Simulation summary

According to harmonic transition-state theory on rev-vdW-DF2, Ti(CH3C(CH2)CH3)Br3* → TiBr3* + CH3C(CH2)CH3* on the Al-terminated Al3Ti(110) surface (remark: this method missed its lab check on barriers; the program warned about an electronic state) has a base-10 logarithm of the per-site reverse rate constant in s⁻¹ at 300 °C and unit coverages of 7.2.
At the harmonic transition-state theory on RPBE//rev-vdW-DF2 level, SiCl2I* dissociation to SiClI* + Cl* on the NiSi(111) surface exposing both Ni and Si (remark: the surface itself rearranges; a bond is so stretched that an adsorbate may be little more than its pieces) shows a base-10 logarithm of the per-site reverse rate constant in s⁻¹ at 300 °C and unit coverages of 4.9.
At the harmonic transition-state theory on rev-vdW-DF2 level, NH2N* → NH2* + N* on Mo(111) (remark: this method missed its lab check on barriers; a lower minimum than the products' lies just after the saddle) shows a base-10 logarithm of the per-site reverse rate constant in s⁻¹ at 300 °C and unit coverages of -7.6.
According to harmonic transition-state theory on r2SCAN+rVV10//rev-vdW-DF2, the Rh(CO)4* fragmentation step giving Rh(CO)3* + CO* on an Rh(111) slab (remark: the same calculation in rev-vdW-DF2 missed its lab check on barriers; no saddle, as the path falls straight to the products; the slab's lower magnetic state isn't used) has a base-10 logarithm of the per-site reverse rate constant in s⁻¹ at 300 °C and unit coverages of 6.9.
At the harmonic transition-state theory on rev-vdW-DF2 level, SiBr3CH3(ads) → SiBr3(ads) + CH3(ads) on hexagonal MoSi2(10-11) (Si termination) (remark: this method missed its lab check on barriers; the surface itself rearranges) shows a base-10 logarithm of the per-site reverse rate constant in s⁻¹ at 300 °C and unit coverages of -6.2.
At the harmonic transition-state theory on r2SCAN+rVV10//rev-vdW-DF2 level, BH2OC(CH3)(CHC(CH3)(O))(ads) → BHOC(CH3)(CHC(CH3)(O))(ads) + H(ads) on Ru(0001) (remark: the same calculation in rev-vdW-DF2 missed its lab check on barriers) shows a base-10 logarithm of the per-site reverse rate constant in s⁻¹ at 300 °C and unit coverages of 10.2 and a log₁₀ of the surface reaction probability per collision from the gas phase at 300 °C of 0.0.
According to harmonic transition-state theory on optB88-vdW//rev-vdW-DF2, the surface step cyclo[CH(SiI2)CHCHCHCH]* → (Cp)* + SiI2* on the Si-terminated C54-TiSi2(111) surface (remark: the same calculation in rev-vdW-DF2 missed its lab check on barriers; the surface itself rearranges) has a base-10 logarithm of the per-site reverse rate constant in s⁻¹ at 300 °C and unit coverages of 8.3.
According to harmonic transition-state theory on rev-vdW-DF2, the Langmuir–Hinshelwood step IrCl3* + Si(CH3)3* → IrCl2* + SiCl(CH3)3* on Ir(111) (remark: this method missed its lab check on barriers; a bond is so stretched that an adsorbate may be little more than its pieces) has a base-10 logarithm of the per-site reverse rate constant in s⁻¹ at 300 °C and unit coverages of 2.3.
According to harmonic transition-state theory on rev-vdW-DF2, N(CH3)2* dissociation into CH3NCH2* + H* on ScSi(010) (Sc/Si termination, c < a < b setting) (remark: this method missed its lab check on barriers; the program warned about an electronic state) has a base-10 logarithm of the per-site reverse rate constant in s⁻¹ at 300 °C and unit coverages of 6.4.
According to harmonic transition-state theory on optB88-vdW//rev-vdW-DF2, loss of one Cl atom from adsorbed MoOCl4 to the surface, forming MoOCl3* and Cl*, on Si-terminated Mo5Si3(110) (remark: the same calculation in rev-vdW-DF2 missed its lab check on barriers; a bond is so stretched that an adsorbate may be little more than its pieces; it probably has a faster way to split) has a base-10 logarithm of the per-site reverse rate constant in s⁻¹ at 300 °C and unit coverages of 1.1.
According to harmonic transition-state theory on rev-vdW-DF2, AlI* dissociation to Al* and I* on Al-terminated Al3Ta(110) (remark: this method missed its lab check on barriers; the saddle has no imaginary mode on a rigid slab) has a base-10 logarithm of the per-site reverse rate constant in s⁻¹ at 300 °C and unit coverages of 8.5 and a log₁₀ of the surface reaction probability per collision from the gas phase at 300 °C of 0.0.
At the harmonic transition-state theory on r2SCAN+rVV10//rev-vdW-DF2 level, the reaction SiH2I2* → SiHI2* + H* on Si-terminated CoSi2(111) precovered with 4.0 (Cp) per nm² (1.49 nm² cell) (remark: the same calculation in rev-vdW-DF2 missed its lab check on clean surfaces' barriers; the layer rearranges into a higher form than its reference, and a lower one may exist) shows a base-10 logarithm of the per-site reverse rate constant in s⁻¹ at 300 °C and unit coverages of 8.2.
At the harmonic transition-state theory on rev-vdW-DF2 level, the reaction SiH2CH3* → SiHCH3* + H* on Si-terminated TaSi2(10-12) (remark: this method missed its lab check on barriers; the surface itself rearranges; further bonds break past the saddle) shows a base-10 logarithm of the per-site reverse rate constant in s⁻¹ at 300 °C and unit coverages of 9.7.
According to harmonic transition-state theory on optB88-vdW//rev-vdW-DF2, Mo((CH3)3CNH2)(NH)* dissociation to Mo(NH)* + (CH3)3CNH2* on β-Mo2N(001) (Mo/N-terminated) (remark: the same calculation in rev-vdW-DF2 missed its lab check on barriers; the program warned about an electronic state; no saddle, and the path may rise further) has a base-10 logarithm of the per-site reverse rate constant in s⁻¹ at 300 °C and unit coverages of 10.0.
At the harmonic transition-state theory on RPBE//rev-vdW-DF2 level, the reaction SiBrCl3* → SiCl3* + Br* on Si-terminated NbSi2(10-12) shows a base-10 logarithm of the per-site reverse rate constant in s⁻¹ at 300 °C and unit coverages of 0.5 and a log₁₀ of the surface reaction probability per collision from the gas phase at 300 °C of -11.9.
According to harmonic transition-state theory on rev-vdW-DF2, the elementary step *SiCl3OC(CH3)(CHC(CH3)(O)) → *acac + *SiCl3 over RuSi(110) (CsCl-type, Ru/Si-terminated) (acac: acetylacetonate) (remark: this method missed its lab check on barriers; DFT didn't follow the whole path) has a base-10 logarithm of the per-site reverse rate constant in s⁻¹ at 300 °C and unit coverages of -0.3 and a log₁₀ of the surface reaction probability per collision from the gas phase at 300 °C of -2.9.
At the harmonic transition-state theory on RPBE//rev-vdW-DF2 level, SiI2(ads) → SiI(ads) + I(ads) on Si-terminated tetragonal WSi2(112) (remark: the saddle is mainly another motion than the bond's breaking) shows a base-10 logarithm of the per-site reverse rate constant in s⁻¹ at 300 °C and unit coverages of 7.5 and a log₁₀ of the surface reaction probability per collision from the gas phase at 300 °C of 0.0.
At the harmonic transition-state theory on RPBE//rev-vdW-DF2 level, the elementary step AlH(CH3)Cl* → AlHCl* + CH3* on RhAl(110) with mixed Al/Rh termination (remark: a bond is so stretched that an adsorbate may be little more than its pieces) shows a base-10 logarithm of the per-site reverse rate constant in s⁻¹ at 300 °C and unit coverages of 8.9.
According to harmonic transition-state theory on r2SCAN+rVV10//rev-vdW-DF2, the reaction TiF4* + AlH2* → AlH2F* + TiF3* on Al-terminated γ-TiAl(110) (remark: the same calculation in rev-vdW-DF2 missed its lab check on barriers; a bond is so stretched that an adsorbate may be little more than its pieces; the energy of spin polarization is rev-vdW-DF2's; the slab's lower magnetic state isn't used) has a base-10 logarithm of the per-site reverse rate constant in s⁻¹ at 300 °C and unit coverages of 10.5.
At the harmonic transition-state theory on r2SCAN+rVV10//rev-vdW-DF2 level, the elementary step SiH3SiH2SiH2* → SiH3SiH2* + SiH2* on CoSi(100) with mixed Co/Si termination (remark: the same calculation in rev-vdW-DF2 missed its lab check on barriers; only an estimate, as no saddle converged; the slab's lower magnetic state isn't used) shows a base-10 logarithm of the per-site reverse rate constant in s⁻¹ at 300 °C and unit coverages of 7.1.
At the harmonic transition-state theory on r2SCAN+rVV10//rev-vdW-DF2 level, the CH2C(O)CHCC* fragmentation step giving CCCHCO* + CH2* on an Co(0001) slab (remark: the same calculation in rev-vdW-DF2 missed its lab check on barriers; its magnetic state may differ from rev-vdW-DF2's) shows a base-10 logarithm of the per-site reverse rate constant in s⁻¹ at 300 °C and unit coverages of 12.1.
According to harmonic transition-state theory on r2SCAN+rVV10//rev-vdW-DF2, WO2Cl2* → WOCl2* + O* on W(110) (remark: the same calculation in rev-vdW-DF2 missed its lab check on barriers; the saddle has no imaginary mode on a rigid slab; it probably has a faster way to split; further bonds break past the saddle) has a base-10 logarithm of the per-site reverse rate constant in s⁻¹ at 300 °C and unit coverages of 3.8 and a log₁₀ of the surface reaction probability per collision from the gas phase at 300 °C of 0.0.